DFT results

Crystal  Space group  Method  Cross-section at the first peak of the P K edge by the Bethe-Salpeter equation [Mb]
WP₆F₁₈  R-3  the Bethe-Salpeter equation for an X-ray absorption spectrum (on r2SCAN's bands)  0.99